Computed values

formula; space group; system; theory; remark; result
Sc3RuPt2; P-3m1; -; PBEsol; doubtful: the cell is unstable against strain in DFT; "single-crystal elastic constant C11 215.1 GPa; single-crystal elastic constant C12 144.4 GPa; single-crystal elastic constant C13 110.7 GPa; single-crystal elastic constant C33 248.2 GPa; single-crystal elastic constant C44 10.23 GPa"
K2MgS4Zr; P2/m, no. 10; -; GW (G0W0 from r2SCAN); -; calculated E_gap 2.71 eV
alpha-CuH4O4P2; -; neutral missing O atom (v_{O}) (site 2 of 2), 44-atom supercell, elemental reference states; r2SCAN+D3(BJ); -; formation energy 3.71 eV
Au2NiSc3(10-10); P-3m1, no. 164; t_film = 8.0 Å; PBEsol; -; DOS within ~0.2 eV of E_F 0.698 states/eV per atom
YbCr2Si2; I4/mmm; -; OFR2; 4f moments left out; magnetization M 0.04 μB per atom
Ag4CuIn; P4/mmm; (110) surface, 6.3 Å film; LDA; -; calculated E_gap 0.00 eV
Rh5Sn(010); C2/m, no. 12; t_film = 3.9 Å; PBEsol; -; calculated E_gap 0.00 eV
GaMgPd2(110); Fm-3m, no. 225; t_film = 4.4 Å; BLYP; -; DOS within ~0.2 eV of E_F 0.443 states/eV per atom
I6Mn2Pb; C2/m, no. 12; free-standing 2D crystal, 2L; PBEsol+DMFT; -; calculated E_gap 3.18 eV
H4La2Te; R-3m, no. 166; -; MACE-MPA-0 (machine-learned potential); -; bulk modulus B_0 60 GPa
Ge3Te4; R-3m; -; HISS; -; DOS within ~0.4 eV of E_F 0.421 states/eV per atom
Cl6Mg2Mn; C2/m, no. 12; free-standing 2D crystal, 1L; r2SCAN; -; CBM effective mass 1.58 m₀
Ba4GeSi; R-3m, no. 166; neutral missing Ba atom (v_{Ba}) (next to 1 Ge and 3 Si), 24 atoms/cell; PBEsol; doubtful: the moment doesn't fit the electron count, so bands are partly filled on this k-mesh; "net spin magnetization integrated over the cell 0.648 Bohr magnetons; maximum atom-resolved spin moment 0.065 Bohr magnetons"
Ge2Si; P1; P substituting for Ge (site 2 of 8), 1 in 16; LDA; doubtful: it includes the strain energy of another functional's geometry; ΔE_sub 0.21 eV
PSbSnSr2; P2_1/m, no. 11; -; PBEsol; -; "Voigt–Reuss–Hill shear modulus 12.78 GPa; isotropic Young's modulus in the Voigt–Reuss–Hill (VRH) scheme 34.06 GPa; VRH Poisson's ratio 0.333; polycrystalline P-wave velocity 3.334 km/s; polycrystalline shear wave velocity 1.669 km/s"
Y4SiGeTe2; P2/m; -; PBEsol; -; DOS within ~0.4 eV of E_F 0.253 states/eV per atom